Simulation summary

Q: What does RPBE-D3//r²SCAN+rVV10 give for EtCOOH adsorbed on Si(100)-(2×1), with one Cl on each dimer atom (coverage 0.85 per nm², intact) (remark: not checked against measurements; at best metastable, as a reacted form is lower in r2SCAN+rVV10)?
A: The E_ads (negative for stable adsorption) is -0.25 eV.